Relaxed structures from a DFT study of F on Sb's site in free-standing monolayer antimonene (buckled honeycomb)

They can include metastable forms and reference structures, such as a clean host or a free molecule. Learned potentials proposed many of the starting structures, and made any amorphous part.

A slab (FSb71, charge +2), relaxed in r2SCAN+rVV10:
72
Lattice="24.4254 0 0 -12.2127 21.153 0 0 0 18" pbc="T T F"
Sb -6.071 10.542 7.824
Sb 10.157 10.545 7.813
Sb 8.151 14.191 7.842
Sb 6.095 3.389 7.948
Sb 22.418 3.39 7.944
Sb 2.05 3.567 7.885
Sb -4.029 6.987 7.884
Sb 0.009 7.033 7.893
Sb 4.08 7.038 7.887
Sb 8.118 6.989 7.876
Sb 12.236 7.066 7.927
Sb 16.278 7.065 7.931
Sb -2.029 10.611 7.886
Sb 2.039 10.551 7.892
Sb 6.113 10.613 7.873
Sb 14.257 10.608 7.899
Sb 0.016 14.12 7.943
Sb 4.062 14.12 7.937
Sb 12.24 14.106 7.926
Sb 16.27 14.104 7.934
Sb -4.07 14.189 7.855
Sb 10.227 3.533 8.023
Sb 18.284 3.532 8.022
Sb 2.039 17.651 8.022
Sb 12.219 0.017 8.071
Sb 16.286 0.016 8.068
Sb 14.255 3.541 8.055
Sb -2.066 17.657 8.062
Sb 6.146 17.657 8.056
Sb 11.917 20.622 8.145
Sb 8.273 0.01 8.163
Sb 20.233 0.01 8.157
Sb -6.197 17.979 8.223
Sb 10.277 17.979 8.223
Sb -7.834 20.625 8.152
Sb 14.253 17.555 8.465
F 2.066 1.807 8.792
Sb -0.001 4.674 9.542
Sb 4.094 4.684 9.541
Sb -2.037 8.234 9.508
Sb 2.045 8.197 9.529
Sb 6.127 8.24 9.499
Sb 10.14 8.214 9.495
Sb 18.373 8.21 9.504
Sb 0.014 11.735 9.535
Sb 4.072 11.734 9.526
Sb 12.148 11.7 9.503
Sb 16.36 11.699 9.51
Sb -4.113 11.794 9.478
Sb 8.197 11.795 9.464
Sb -6.117 15.262 9.528
Sb 10.196 15.259 9.518
Sb 8.102 4.66 9.565
Sb 20.411 4.654 9.566
Sb 12.224 4.775 9.645
Sb 16.287 4.772 9.646
Sb 14.256 8.274 9.555
Sb -2.047 15.235 9.587
Sb 6.129 15.233 9.578
Sb 2.042 15.268 9.608
Sb 6.112 1.1 9.713
Sb 22.396 1.098 9.705
Sb 14.254 1.189 9.701
Sb 0.005 18.803 9.681
Sb 4.076 18.802 9.677
Sb 10.276 1.258 9.761
Sb 18.231 1.255 9.757
Sb 14.252 15.014 9.75
Sb -3.997 18.849 9.825
Sb 8.075 18.849 9.821
Sb -8.207 18.722 10.187
Sb 12.285 18.722 10.185

A slab (FSb71, charge +2), relaxed in r2SCAN+rVV10:
72
Lattice="24.4254 0 0 -12.2127 21.153 0 0 0 18" pbc="T T F"
Sb 14.301 3.531 7.816
Sb 6.036 10.547 7.844
Sb 10.198 10.634 7.799
Sb 20.377 0.023 7.898
Sb 24.4 -0.001 7.899
Sb 18.404 3.544 7.883
Sb 10.171 3.553 7.933
Sb 8.153 7.044 7.92
Sb 12.193 7.047 7.881
Sb 16.277 7.071 7.918
Sb 14.254 10.574 7.908
Sb 8.117 14.103 7.877
Sb 12.259 14.184 7.87
Sb 6.135 17.658 7.902
Sb 10.198 17.656 7.897
Sb -0.072 21.127 7.864
Sb 4.046 21.15 7.888
Sb -1.895 3.592 7.959
Sb -4.083 7.1 8.03
Sb -8.116 14.082 8.018
Sb -0.013 14.109 8.045
Sb 4.054 14.123 7.952
Sb 2.033 17.625 7.959
Sb -10.06 17.735 7.953
Sb -6.107 10.586 8.053
Sb -2.04 10.587 8.087
Sb 2.033 10.55 8.074
Sb -4.073 14.11 8.083
Sb -2.069 17.66 8.082
Sb 4.691 0.018 8.163
Sb 2.349 4.066 8.164
Sb 3.816 6.808 8.229
Sb -0.062 7.172 8.179
Sb -6.043 17.533 8.175
Sb -4.414 21.075 8.241
Sb 6.175 3.576 8.474
F 1.494 0.881 8.811
Sb 10.193 1.216 9.537
Sb 14.196 1.217 9.479
Sb 18.312 1.197 9.508
Sb 12.303 4.685 9.499
Sb 16.328 4.687 9.494
Sb 6.138 8.238 9.517
Sb 14.214 8.219 9.535
Sb 10.196 8.329 9.487
Sb 8.14 11.702 9.461
Sb 12.211 11.813 9.479
Sb 6.128 15.307 9.538
Sb 10.183 15.276 9.501
Sb 4.098 18.824 9.544
Sb 8.175 18.834 9.538
Sb 22.408 1.211 9.553
Sb 20.426 4.697 9.574
Sb 18.26 8.209 9.642
Sb 16.227 11.727 9.633
Sb 4.13 11.775 9.59
Sb 2.053 15.299 9.628
Sb 14.269 15.355 9.562
Sb 12.245 18.82 9.551
Sb 0.038 18.858 9.604
Sb 0.074 4.753 9.726
Sb 8.378 4.851 9.749
Sb -4.078 11.761 9.711
Sb 0.009 11.769 9.699
Sb -2.03 15.293 9.701
Sb -8.07 18.857 9.723
Sb -2.146 8.283 9.775
Sb 1.971 8.283 9.838
Sb -6.126 15.17 9.766
Sb -4.069 18.735 9.843
Sb 6.149 1.293 10.201
Sb 4.185 4.702 10.196

A slab (FSb71), relaxed in r2SCAN+rVV10:
72
Lattice="24.4254 0 0 -12.2127 21.153 0 0 0 18" pbc="T T F"
Sb 16.315 0.018 7.824
Sb 20.399 0.028 7.841
Sb 22.24 3.613 7.844
Sb -0.001 6.998 7.846
Sb -2.034 10.539 7.819
Sb 0.042 14.059 7.811
Sb 2.093 17.613 7.813
Sb 0.21 0.422 7.911
Sb 1.777 3.133 7.922
Sb 14.181 3.549 7.896
Sb 18.244 3.575 7.864
Sb 16.222 7.085 7.921
Sb 20.274 7.09 7.862
Sb 2.074 10.491 7.877
Sb 10.167 10.58 7.941
Sb 18.265 10.62 7.886
Sb -4.061 14.094 7.861
Sb 4.128 14.068 7.871
Sb 8.198 14.165 7.949
Sb -2.004 17.61 7.894
Sb 6.197 17.636 7.873
Sb 0.011 21.15 7.872
Sb 10.096 3.513 8.004
Sb 3.969 6.772 8.028
Sb 8.1 7.002 7.979
Sb 12.162 7.059 7.965
Sb 6.079 10.493 7.955
Sb 14.215 10.614 7.957
Sb -8.171 14.177 7.987
Sb 12.232 14.16 7.963
Sb 10.366 17.854 8.012
Sb -6.057 17.666 8.075
Sb -10.082 17.75 8.14
Sb -4.078 21.093 8.084
Sb 6.047 3.382 8.156
Sb 3.991 0.045 8.679
Sb -2.053 8.192 9.449
Sb 0.011 11.706 9.436
Sb 2.063 15.26 9.437
Sb 4.117 18.815 9.437
Sb 14.279 1.169 9.471
Sb 18.342 1.206 9.45
Sb 22.406 1.281 9.459
Sb -0.087 4.634 9.465
Sb 16.219 4.715 9.516
Sb 20.244 4.765 9.509
Sb 1.981 8.153 9.537
Sb 18.274 8.276 9.511
Sb -4.052 11.729 9.461
Sb 4.054 11.731 9.525
Sb 8.132 11.759 9.542
Sb -1.978 15.222 9.458
Sb 6.117 15.302 9.521
Sb 0.075 18.778 9.463
Sb 8.18 18.884 9.527
Sb 10.243 1.14 9.586
Sb 12.172 4.696 9.572
Sb 6.023 8.106 9.581
Sb 10.126 8.237 9.581
Sb 14.205 8.252 9.569
Sb 12.178 11.792 9.573
Sb 16.267 11.791 9.559
Sb -6.045 15.237 9.572
Sb 14.222 15.319 9.649
Sb 10.241 15.41 9.567
Sb 12.384 19.199 9.641
Sb 3.812 4.353 9.658
Sb 8.092 4.701 9.667
Sb -3.944 18.727 9.662
Sb 6.304 1.146 9.912
Sb -8.022 18.64 9.904
F 2.908 0.67 10.189

A slab (FSb71), relaxed in r2SCAN+rVV10:
72
Lattice="24.4254 0 0 -12.2127 21.153 0 0 0 18" pbc="T T F"
Sb 10.159 10.508 7.844
Sb 12.217 14.018 7.82
Sb 16.283 14.019 7.827
Sb -4.096 14.126 7.819
Sb 8.167 14.125 7.806
Sb -0.013 14.162 7.834
Sb 4.083 14.161 7.828
Sb 14.25 17.461 7.823
Sb -6.149 17.658 7.842
Sb 10.222 17.658 7.83
Sb 14.249 3.506 7.915
Sb 12.194 6.998 7.909
Sb 16.306 6.999 7.911
Sb 14.25 10.508 7.86
Sb 18.34 10.509 7.853
Sb -2.032 10.591 7.866
Sb 2.035 10.612 7.908
Sb 6.102 10.589 7.858
Sb -2.086 17.703 7.894
Sb 2.035 17.692 7.897
Sb 6.157 17.703 7.885
Sb -11.741 21.129 7.916
Sb -8.608 21.128 7.916
Sb 7.854 0.049 8.026
Sb 12.13 0.011 7.961
Sb 16.368 0.012 7.958
Sb 20.646 0.051 8.021
Sb 10.114 3.507 7.954
Sb 18.385 3.508 7.952
Sb -4.012 6.987 7.975
Sb 8.085 6.985 7.971
Sb -1.877 3.545 8.147
Sb 5.95 3.545 8.147
Sb 0.06 7.075 8.086
Sb 4.012 7.073 8.086
Sb 2.037 3.438 8.689
Sb 8.16 11.778 9.44
Sb -6.151 15.278 9.436
Sb 6.147 15.308 9.441
Sb 10.221 15.277 9.423
Sb 12.316 18.759 9.449
Sb 14.25 1.17 9.541
Sb 12.199 4.658 9.543
Sb 16.3 4.658 9.542
Sb 10.159 8.195 9.52
Sb 14.249 8.179 9.508
Sb 18.339 8.193 9.526
Sb 12.196 11.685 9.458
Sb 16.3 11.685 9.464
Sb -4.088 11.778 9.452
Sb -0.019 11.826 9.474
Sb 4.094 11.826 9.469
Sb 14.247 15.144 9.471
Sb -2.073 15.308 9.453
Sb 2.037 15.308 9.462
Sb -8.246 18.761 9.455
Sb -4.164 18.794 9.542
Sb -0.026 18.801 9.545
Sb 4.101 18.801 9.541
Sb 8.237 18.793 9.532
Sb 22.821 1.124 9.65
Sb 10.033 1.17 9.575
Sb 18.466 1.169 9.572
Sb 8.123 4.662 9.642
Sb 20.375 4.661 9.643
Sb -2.044 8.3 9.574
Sb 6.117 8.3 9.569
Sb 5.678 1.125 9.652
Sb 2.037 8.372 9.672
Sb -0.08 4.887 9.915
Sb 4.154 4.886 9.915
F 2.033 2.183 10.194

A slab (FSb71), relaxed in r2SCAN+rVV10:
72
Lattice="24.4254 0 0 -12.2127 21.153 0 0 0 18" pbc="T T F"
Sb -7.533 20.806 7.579
F 2.974 0.64 7.706
Sb 5.991 3.499 8.086
Sb -10.21 17.746 8.073
Sb 12.199 14.167 8.246
Sb -5.951 17.513 8.22
Sb -3.891 21.083 8.226
Sb 0.036 0.549 8.334
Sb 10.147 3.504 8.335
Sb 8.081 7.035 8.259
Sb 10.144 10.599 8.299
Sb -8.135 14.143 8.324
Sb 1.585 3.219 8.351
Sb 3.885 6.84 8.403
Sb 12.179 7.065 8.417
Sb 6.026 10.536 8.377
Sb 14.222 10.602 8.412
Sb 8.141 14.199 8.37
Sb -1.928 17.57 8.418
Sb 10.271 17.903 8.389
Sb 2.017 10.513 8.512
Sb -4.028 14.047 8.469
Sb 0.037 14.053 8.516
Sb 4.085 14.098 8.482
Sb 2.099 17.627 8.513
Sb 6.156 17.684 8.503
Sb 0.072 21.15 8.472
Sb 16.315 0.051 8.587
Sb 20.345 0.101 8.56
Sb 14.207 3.552 8.568
Sb -0.087 7.017 8.568
Sb 16.238 7.081 8.634
Sb -2.058 10.532 8.591
Sb 18.28 10.605 8.565
Sb 18.235 3.606 8.734
Sb 22.156 3.667 8.698
Sb 20.248 7.093 8.735
Sb 6.083 1.081 9.591
Sb -8.071 18.871 9.584
Sb 3.869 4.3 9.844
Sb 7.978 4.642 9.818
Sb 14.22 15.454 9.805
Sb 12.463 19.187 9.831
Sb 6.02 8.09 9.916
Sb 10.07 8.246 9.932
Sb 8.126 11.768 9.929
Sb 12.147 11.843 9.925
Sb 10.258 15.43 9.904
Sb -4.032 18.783 9.908
Sb 10.175 1.176 9.989
Sb -6.107 15.283 9.981
Sb 12.071 4.728 10.058
Sb 2.019 8.142 10.124
Sb 14.124 8.302 10.109
Sb 4.079 11.722 10.08
Sb 16.191 11.868 10.05
Sb -2.013 15.26 10.092
Sb 2.066 15.265 10.124
Sb 6.142 15.295 10.074
Sb 0.031 18.798 10.093
Sb 8.212 18.867 10.114
Sb 14.233 1.191 10.178
Sb 22.404 1.251 10.174
Sb -0.056 4.658 10.181
Sb 0.016 11.714 10.159
Sb -4.09 11.765 10.177
Sb 4.117 18.815 10.153
Sb 18.32 1.197 10.262
Sb 16.139 4.753 10.288
Sb -2.052 8.223 10.267
Sb 18.204 8.333 10.288
Sb 20.2 4.795 10.421

A slab (FSb71, charge +1, net moment 1 μB), relaxed in r2SCAN+rVV10:
72
Lattice="24.4254 0 0 -12.2127 21.153 0 0 0 18" pbc="T T F"
Sb -1.981 10.515 7.905
Sb 14.242 10.592 7.94
Sb 18.306 10.577 7.894
Sb -8.154 14.141 7.944
Sb -4.049 14.088 7.94
Sb 8.088 0.002 8.038
Sb 16.291 0 8.014
Sb 10.103 3.538 7.989
Sb 14.199 3.523 7.963
Sb 16.281 7.048 7.967
Sb 20.334 7.006 8.012
Sb 8.147 7.079 8.046
Sb 12.213 7.064 7.965
Sb 6.096 10.569 8.047
Sb 10.175 10.592 7.981
Sb 0.01 14.09 7.975
Sb 4.07 14.089 8.013
Sb 8.146 14.14 7.986
Sb 12.212 14.133 7.965
Sb -2.052 17.635 7.986
Sb 2.039 17.622 7.991
Sb 6.116 17.65 8.03
Sb -10.172 17.686 8.046
Sb -6.098 17.668 8.023
Sb 10.188 17.703 8.047
Sb -0.021 21.15 7.971
Sb 20.376 0.03 8.126
Sb 24.308 0.069 8.093
Sb 6.009 3.541 8.115
Sb 18.285 3.518 8.064
Sb 2.035 10.511 8.073
Sb 1.805 3.923 8.189
Sb 0.195 6.809 8.22
Sb 4.101 7.077 8.202
Sb 3.986 0.081 8.294
Sb 22.357 3.572 8.312
F 2.68 0.88 9.538
Sb -4.057 11.687 9.52
Sb 16.292 11.771 9.543
Sb 10.166 1.184 9.608
Sb 14.221 1.182 9.6
Sb 12.167 4.709 9.586
Sb 16.205 4.711 9.614
Sb -2.038 8.196 9.578
Sb 14.252 8.249 9.578
Sb 10.216 8.252 9.623
Sb 18.299 8.273 9.581
Sb -0.039 11.736 9.606
Sb 8.16 11.783 9.62
Sb 12.223 11.775 9.582
Sb -6.095 15.254 9.577
Sb -2.039 15.262 9.588
Sb 2.026 15.27 9.621
Sb 6.111 15.276 9.632
Sb 10.194 15.293 9.619
Sb 14.243 15.287 9.606
Sb -0.007 18.802 9.603
Sb 4.055 18.803 9.639
Sb 18.272 1.18 9.704
Sb 8.107 4.724 9.665
Sb 6.193 8.269 9.749
Sb 4.065 11.749 9.667
Sb -8.126 18.76 9.729
Sb -4.058 18.8 9.659
Sb 8.141 18.801 9.702
Sb 12.24 18.881 9.69
Sb 6.144 1.202 9.769
Sb 22.388 1.155 9.847
Sb 3.995 4.685 9.816
Sb 20.214 4.751 9.771
Sb 2.074 8.233 9.827
Sb -0.113 4.63 10.106

A slab (FSb71, charge +1, net moment 1 μB), relaxed in r2SCAN+rVV10:
72
Lattice="24.4254 0 0 -12.2127 21.153 0 0 0 18" pbc="T T F"
Sb 10.187 3.541 8.103
Sb 14.263 3.531 8.053
Sb 18.346 3.518 8.099
Sb -4.047 7.025 8.138
Sb 8.16 7.052 8.104
Sb 12.234 7.063 8.067
Sb 16.312 7.056 8.082
Sb -6.097 10.581 8.106
Sb 6.088 10.56 8.097
Sb 10.189 10.587 8.061
Sb 14.266 10.598 8.086
Sb -8.153 14.133 8.145
Sb 4.04 14.08 8.1
Sb 8.132 14.107 8.064
Sb 12.22 14.127 8.108
Sb 1.999 17.611 8.098
Sb 6.085 17.614 8.067
Sb 10.16 17.638 8.104
Sb -0.027 21.144 8.093
Sb 4.07 21.14 8.056
Sb 8.144 21.128 8.098
Sb 12.154 21.112 8.144
Sb -2.004 3.512 8.209
Sb 6.129 3.537 8.223
Sb 4.048 7.043 8.201
Sb -2.006 10.538 8.18
Sb 2.011 10.535 8.188
Sb -4.091 14.148 8.183
Sb -0.032 14.085 8.168
Sb -2.087 17.627 8.191
Sb -10.172 17.657 8.221
Sb -4.096 21.136 8.206
Sb 4.068 0.095 8.307
Sb 2.121 3.475 8.295
Sb 0.111 6.916 8.266
Sb -6.172 17.791 8.276
F 2.706 1.576 9.246
Sb 10.199 1.21 9.75
Sb 14.252 1.182 9.68
Sb 18.303 1.16 9.707
Sb 12.248 4.715 9.694
Sb 16.29 4.697 9.696
Sb 10.209 8.246 9.698
Sb 14.269 8.236 9.694
Sb 18.33 8.229 9.731
Sb 4.08 11.744 9.748
Sb 8.15 11.752 9.688
Sb 12.215 11.756 9.703
Sb 16.294 11.755 9.735
Sb 2.032 15.276 9.745
Sb 6.096 15.266 9.696
Sb 10.156 15.269 9.717
Sb -0.003 18.816 9.747
Sb 4.055 18.8 9.692
Sb 8.11 18.784 9.719
Sb 22.386 1.129 9.778
Sb 8.205 4.737 9.774
Sb 20.342 4.687 9.779
Sb -2.014 8.153 9.79
Sb 6.147 8.229 9.751
Sb -4.088 11.742 9.762
Sb -0.004 11.744 9.814
Sb -6.16 15.33 9.796
Sb -2.044 15.277 9.816
Sb 14.231 15.267 9.789
Sb 12.17 18.819 9.787
Sb 6.136 1.212 9.888
Sb 0.037 4.541 9.932
Sb 4.117 4.713 9.88
Sb 2.068 8.22 9.878
Sb -4.062 18.834 9.884
Sb -8.263 18.913 9.947

A slab (FSb71, charge +1, net moment 1 μB), relaxed in r2SCAN+rVV10:
72
Lattice="24.4254 0 0 -12.2127 21.153 0 0 0 18" pbc="T T F"
Sb -4.044 7.016 7.941
Sb 16.294 7.033 7.944
Sb -2.034 10.598 7.93
Sb 18.315 10.562 7.894
Sb -4.092 14.175 7.91
Sb 14.261 3.513 7.993
Sb 18.346 3.504 7.973
Sb 0.041 7.032 8.017
Sb 4.049 7.001 8.034
Sb 8.12 6.977 7.992
Sb 12.225 7.039 7.972
Sb 10.156 10.533 7.963
Sb 2.038 10.557 7.973
Sb 6.099 10.558 7.963
Sb 14.246 10.572 7.968
Sb -0.001 14.116 7.971
Sb 4.073 14.108 7.986
Sb 8.152 14.109 8.015
Sb 16.241 14.103 8.018
Sb 2.029 17.632 8.019
Sb 6.136 17.626 8.038
Sb 4.108 21.135 7.999
Sb 6.072 3.431 8.124
Sb -1.98 3.497 8.051
Sb 10.206 3.511 8.057
Sb 12.195 14.076 8.069
Sb 10.221 17.632 8.136
Sb -2.085 17.657 8.079
Sb 12.227 21.015 8.105
Sb -0.009 21.145 8.059
Sb 8.218 21.121 8.06
Sb 8.177 0.009 8.211
Sb -6.209 17.9 8.221
Sb -7.909 20.752 8.193
Sb 2.066 3.409 8.311
Sb 14.278 17.572 8.317
Sb 18.342 8.221 9.543
Sb -4.113 11.788 9.518
Sb 14.286 1.173 9.633
Sb 18.346 1.179 9.63
F 2.112 1.884 9.561
Sb 12.255 4.719 9.635
Sb 16.312 4.697 9.591
Sb 20.363 4.69 9.609
Sb -2.048 8.245 9.569
Sb 2.041 8.239 9.649
Sb 6.11 8.213 9.604
Sb 10.163 8.183 9.59
Sb 14.271 8.216 9.582
Sb 4.071 11.743 9.593
Sb 8.137 11.723 9.597
Sb 12.186 11.676 9.615
Sb 16.316 11.705 9.582
Sb -0.011 11.751 9.578
Sb -2.061 15.246 9.609
Sb -6.126 15.282 9.588
Sb 2.03 15.267 9.62
Sb 6.103 15.259 9.639
Sb 4.077 18.802 9.642
Sb 22.48 1.159 9.698
Sb -0.031 4.738 9.734
Sb 8.146 4.658 9.672
Sb 10.163 15.232 9.708
Sb 0.001 18.794 9.677
Sb 8.146 18.8 9.714
Sb 6.053 1.116 9.826
Sb 10.255 1.223 9.759
Sb 4.117 4.726 9.775
Sb 14.228 15.127 9.776
Sb -4.043 18.826 9.832
Sb 12.204 18.809 9.858
Sb -8.247 18.733 10.106

A slab (FSb71, charge +1, net moment 1 μB), relaxed in r2SCAN+rVV10:
72
Lattice="24.4254 0 0 -12.2127 21.153 0 0 0 18" pbc="T T F"
Sb 10.133 3.51 7.841
Sb 14.252 3.518 7.815
Sb 18.374 3.513 7.839
Sb 10.172 10.528 7.84
Sb 18.337 10.53 7.842
Sb -2.032 10.606 7.827
Sb 2.041 10.632 7.844
Sb 6.114 10.605 7.826
Sb -4.097 14.133 7.822
Sb 8.179 14.131 7.815
Sb -0.013 14.166 7.812
Sb 4.093 14.166 7.808
Sb -6.15 17.654 7.85
Sb 2.04 17.685 7.842
Sb 6.168 17.696 7.85
Sb 10.235 17.653 7.843
Sb 7.873 0.026 7.941
Sb 12.138 0.001 7.863
Sb 16.369 0.003 7.859
Sb 20.642 0.031 7.939
Sb -4.019 7.005 7.886
Sb 8.103 7.004 7.884
Sb 12.203 7.018 7.857
Sb 16.307 7.02 7.857
Sb 0.059 7.083 7.941
Sb 4.027 7.085 7.938
Sb 14.255 10.526 7.866
Sb 12.228 14.029 7.859
Sb 16.281 14.032 7.862
Sb 14.255 17.459 7.865
Sb -2.085 17.695 7.859
Sb -11.752 21.091 7.866
Sb -8.583 21.092 7.863
Sb -1.904 3.527 8
Sb 5.989 3.525 7.993
Sb 2.037 3.343 8.606
Sb 14.255 1.167 9.444
Sb -0.009 11.81 9.449
Sb 4.092 11.811 9.446
Sb 8.158 11.765 9.449
Sb 2.042 15.308 9.443
Sb 6.145 15.308 9.442
Sb 10.047 1.168 9.482
Sb 18.462 1.169 9.476
Sb 8.131 4.646 9.53
Sb 12.203 4.642 9.465
Sb 16.303 4.643 9.463
Sb 20.375 4.647 9.532
Sb 10.16 8.177 9.488
Sb 14.254 8.162 9.49
Sb 18.35 8.179 9.488
Sb -2.025 8.269 9.497
Sb 6.111 8.268 9.496
Sb 12.201 11.673 9.489
Sb 16.307 11.674 9.49
Sb -4.075 11.765 9.453
Sb 14.253 15.14 9.531
Sb -6.137 15.273 9.468
Sb -2.062 15.306 9.451
Sb 10.218 15.272 9.461
Sb -8.231 18.77 9.483
Sb -4.146 18.801 9.523
Sb -0.016 18.806 9.493
Sb 4.101 18.807 9.487
Sb 8.229 18.801 9.514
Sb 12.314 18.768 9.48
Sb 5.704 1.133 9.56
Sb 22.809 1.132 9.563
Sb 2.043 8.34 9.558
Sb -0.083 4.87 9.746
Sb 4.166 4.867 9.737
F 2.044 2.203 10.192

A slab (FSb71, charge +1, net moment 1 μB), relaxed in HSE06:
72
Lattice="24.4802 0 0 -12.2401 21.2005 0 0 0 18" pbc="T T F"
Sb 18.355 10.587 7.824
Sb 10.141 3.54 7.937
Sb 16.332 7.044 7.946
Sb 12.257 7.077 7.917
Sb -1.966 10.53 7.86
Sb 10.199 10.623 7.948
Sb 14.277 10.61 7.877
Sb -4.04 14.112 7.896
Sb -8.164 14.169 7.864
Sb 12.229 14.171 7.924
Sb -6.093 17.687 7.949
Sb -8.005 21.162 7.907
Sb 8.164 0.002 7.964
Sb 24.201 0.003 8.038
Sb 14.238 3.522 7.979
Sb 6.004 3.564 7.978
Sb 20.378 6.976 7.986
Sb 8.176 7.106 7.976
Sb 6.124 10.614 8.038
Sb 0.018 14.123 7.976
Sb 4.084 14.132 8.035
Sb 8.16 14.175 7.991
Sb -10.216 17.733 7.955
Sb -2.039 17.67 7.965
Sb 2.05 17.658 8.024
Sb -0.001 21.196 7.976
Sb 18.324 3.502 8.124
Sb 2.05 10.546 8.082
Sb 6.128 17.696 8.083
Sb 10.187 17.731 8.063
Sb 4.084 21.196 8.072
Sb 20.402 0.039 8.211
Sb 1.733 4.068 8.158
Sb 4.139 7.161 8.165
Sb 0.276 6.819 8.266
Sb -2.068 3.578 8.405
F 2.731 0.95 8.721
Sb -4.066 11.695 9.448
Sb 12.182 4.733 9.545
Sb -2.047 8.199 9.515
Sb 14.295 8.275 9.519
Sb 18.357 8.3 9.525
Sb 12.269 11.803 9.519
Sb 16.337 11.796 9.454
Sb -6.11 15.278 9.5
Sb 14.293 15.337 9.513
Sb 6.14 1.202 9.596
Sb 10.195 1.196 9.567
Sb 14.242 1.188 9.621
Sb 8.098 4.726 9.55
Sb 16.234 4.734 9.621
Sb 10.25 8.264 9.556
Sb -0.049 11.758 9.584
Sb 8.195 11.813 9.598
Sb -2.05 15.295 9.557
Sb 2.027 15.296 9.631
Sb 6.133 15.305 9.647
Sb 10.223 15.311 9.603
Sb -4.074 18.85 9.585
Sb -0.016 18.845 9.597
Sb -8.147 18.85 9.578
Sb 12.271 18.896 9.647
Sb 4.024 4.74 9.703
Sb 6.25 8.298 9.703
Sb 4.09 11.78 9.661
Sb 4.056 18.838 9.678
Sb 8.165 18.832 9.742
Sb 18.285 1.176 9.772
Sb 20.245 4.775 9.804
Sb 2.145 8.283 9.841
Sb 22.429 1.141 9.907
Sb -0.11 4.661 10.176

A slab (FSb71, charge +1, net moment 1 μB), relaxed in HSE06:
72
Lattice="24.4802 0 0 -12.2401 21.2005 0 0 0 18" pbc="T T F"
Sb 10.216 3.55 8.135
Sb 14.299 3.532 8.069
Sb 18.39 3.515 8.098
Sb -4.052 7.037 8.123
Sb 8.182 7.072 8.134
Sb 12.262 7.078 8.071
Sb 16.35 7.068 8.067
Sb -6.107 10.606 8.09
Sb 6.096 10.58 8.13
Sb 10.209 10.616 8.068
Sb 14.298 10.623 8.068
Sb 4.041 14.108 8.143
Sb 8.134 14.127 8.085
Sb -8.172 14.17 8.123
Sb 12.239 14.166 8.099
Sb 1.998 17.646 8.144
Sb 6.087 17.647 8.1
Sb 10.164 17.659 8.112
Sb 12.1 21.115 8.111
Sb -0.031 21.189 8.131
Sb 4.061 21.181 8.085
Sb 8.137 21.17 8.11
Sb -1.995 3.506 8.201
Sb 4.058 7.057 8.246
Sb -2.005 10.562 8.194
Sb 2.016 10.557 8.229
Sb -0.033 14.115 8.208
Sb -4.095 14.182 8.193
Sb -10.2 17.715 8.207
Sb -2.09 17.668 8.231
Sb -4.103 21.185 8.25
Sb 4.162 0.099 8.292
Sb 2.171 3.55 8.285
Sb 6.162 3.556 8.283
Sb 0.12 6.933 8.283
Sb -6.176 17.838 8.286
F 2.726 1.579 9.097
Sb 14.278 1.189 9.698
Sb 18.329 1.163 9.71
Sb 12.289 4.733 9.698
Sb 16.339 4.713 9.681
Sb 18.373 8.246 9.7
Sb 10.244 8.275 9.697
Sb 14.309 8.26 9.67
Sb -4.102 11.764 9.749
Sb 8.169 11.771 9.698
Sb 12.251 11.79 9.681
Sb 16.33 11.785 9.7
Sb 6.107 15.295 9.717
Sb 10.171 15.289 9.712
Sb 4.06 18.841 9.717
Sb 8.124 18.823 9.724
Sb 22.409 1.124 9.766
Sb 10.224 1.217 9.774
Sb 20.399 4.694 9.751
Sb 8.248 4.762 9.804
Sb -2.025 8.162 9.779
Sb 6.166 8.247 9.774
Sb -0.011 11.765 9.835
Sb 4.089 11.765 9.777
Sb -2.057 15.307 9.835
Sb 2.03 15.305 9.779
Sb 14.265 15.313 9.754
Sb -6.183 15.363 9.778
Sb 12.179 18.841 9.77
Sb -0.006 18.859 9.778
Sb 6.167 1.222 9.933
Sb 0.048 4.54 9.92
Sb 4.142 4.732 9.927
Sb 2.067 8.234 9.903
Sb -4.076 18.872 9.907
Sb -8.285 18.967 9.927

A slab (FSb71), relaxed in HSE06:
72
Lattice="24.4802 0 0 -12.2401 21.2005 0 0 0 18" pbc="T T F"
Sb 12.153 0.001 7.84
Sb 16.409 0.001 7.841
Sb 10.127 3.529 7.832
Sb 14.28 3.526 7.784
Sb 18.433 3.528 7.829
Sb -6.173 17.674 7.837
Sb 10.252 17.673 7.843
Sb -11.756 21.141 7.835
Sb -8.645 21.141 7.833
Sb 7.858 0.037 7.92
Sb 20.703 0.036 7.922
Sb -4.016 7.026 7.939
Sb 8.096 7.026 7.945
Sb 12.217 7.041 7.868
Sb 16.342 7.041 7.866
Sb -2.038 10.636 7.912
Sb 6.119 10.636 7.921
Sb 10.182 10.553 7.911
Sb 14.279 10.551 7.922
Sb 18.378 10.551 7.903
Sb 12.246 14.045 7.917
Sb 16.313 14.045 7.911
Sb -4.11 14.155 7.874
Sb -0.013 14.192 7.884
Sb 4.096 14.192 7.888
Sb 8.192 14.154 7.886
Sb 14.279 17.468 7.852
Sb -2.096 17.726 7.866
Sb 2.041 17.716 7.867
Sb 6.178 17.725 7.871
Sb 2.042 10.656 7.965
Sb -1.864 3.566 8.059
Sb 5.943 3.568 8.064
Sb 0.061 7.118 8.076
Sb 4.019 7.116 8.082
Sb 2.04 3.449 8.699
Sb 10.051 1.179 9.43
Sb 14.281 1.181 9.389
Sb 18.51 1.181 9.43
Sb 12.225 4.651 9.421
Sb 16.336 4.651 9.419
Sb -8.264 18.815 9.424
Sb 12.344 18.816 9.427
Sb 5.683 1.125 9.532
Sb 22.877 1.128 9.533
Sb 8.141 4.654 9.541
Sb 20.419 4.655 9.536
Sb 10.182 8.189 9.509
Sb 14.281 8.17 9.488
Sb 18.379 8.189 9.504
Sb 12.223 11.701 9.534
Sb 16.339 11.701 9.528
Sb -4.097 11.805 9.499
Sb 8.178 11.805 9.51
Sb -0.023 11.859 9.522
Sb 4.102 11.859 9.527
Sb 14.282 15.187 9.544
Sb -6.16 15.328 9.475
Sb 10.242 15.329 9.484
Sb -2.079 15.366 9.47
Sb 2.04 15.368 9.482
Sb 6.158 15.367 9.478
Sb -4.174 18.862 9.479
Sb -0.028 18.872 9.468
Sb 4.108 18.872 9.47
Sb 8.254 18.863 9.484
Sb -2.055 8.309 9.565
Sb 6.134 8.308 9.572
Sb 2.038 8.383 9.682
Sb -0.106 4.903 9.862
Sb 4.183 4.901 9.869
F 2.035 2.222 10.216
